Formula & Space group & System & Method & Result \\
\hline
TiNi2Sn & Fm-3m & - & TM & density of states N(E) averaged over approximately E$_F$ ± 0.4 eV 0.645 states/eV per atom \\
Hf$_2$TiSiGe & Pmc2$_1$ & - & hybrid DFT (HSE06) & density of states N(E) averaged over approximately E$_F$ ± 0.4 eV 0.558 states/eV per atom; mixing energy relative to Hf$_2$TiSi$_2$ and Hf$_2$TiGe$_2$ in the P4/mbm structure 1.110 meV/atom \\
Pt$_8$ZrSn$_7$ & C2/m & near configuration & DFT (PBEsol) & density of states N(E) averaged over approximately E$_F$ ± 0.4 eV 0.369 states/eV per atom \\
ordered Ta$_{0.875}$Nb$_{0.125}$C & P2/m & - & r2SCAN+SOC & density of states N(E) averaged over approximately E$_F$ ± 0.4 eV 0.296 states/eV per atom \\
Ti6NbMoC4 & R3m & - & DFT (r2SCAN) & density of states N(E) averaged over approximately E$_F$ ± 0.4 eV 0.685 states/eV per atom \\
NbRuGe & P$\bar{6}$m2 & neutral V$_\text{Ru}$, periodic cell with 36 atoms & r2SCAN+D3(BJ)-ATM & density of states N(E) averaged over approximately E$_F$ ± 0.4 eV 0.549 states/eV per atom \\
BaMg$_{11}$Zn & C2/m & - & optB88-vdW & density of states N(E) averaged over approximately E$_F$ ± 0.4 eV 0.410 states/eV per atom \\
ScHfZr$_6$ & Amm2 & neutral Hf$_\text{Sc}$, periodic cell with 32 atoms & hybrid DFT (HSE06) & density of states N(E) averaged over approximately E$_F$ ± 0.4 eV 0.593 states/eV per atom \\
SrCoGe$_2$ & R$\bar{3}$m & neutral V$_\text{Ge}$, periodic cell with 32 atoms & r2SCAN+rVV10 & density of states N(E) averaged over approximately E$_F$ ± 0.4 eV 0.528 states/eV per atom; spin polarisation of the electronic states near the Fermi level -39.63 %; highest spin magnetic moment among all atomic sites 1.188 μB \\
Fe$_3$Ni$_3$Pd$_2$ & Cmmm & - & DFT (PBEsol) & density of states N(E) averaged over approximately E$_F$ ± 0.4 eV 0.850 states/eV per atom; spin polarisation of the electronic states near the Fermi level -56.84 %; highest spin magnetic moment among all atomic sites 2.861 μB; magnetocrystalline anisotropy K per atom (K > 0 for an easy axis) 0.003 meV/atom; K$_{MCA}$ (> 0 for an easy axis) 0.043 MJ/m³; orbital magnetic moment of the most magnetic element 0.052 μB \\
Sr6RhGa2 & P31m & Pb substituting for Ga, 1 in 6 & DFT (r2SCAN) & density of states N(E) averaged over approximately E$_F$ ± 0.4 eV 0.658 states/eV per atom \\
Ga$_4$Al$_4$N$_5$As$_3$ & Cm & neutral V$_\text{Ga}$ (next to 2 N), periodic cell with 32 atoms & DFT (r2SCAN) & density of states N(E) averaged over approximately E$_F$ ± 0.4 eV 0.148 states/eV per atom \\